Computed values

At the r2SCAN+rVV10 level, trigonal HfH2P2O6 [P-3m1] shows a magnetic moment per atom of 0.00 μB per atom.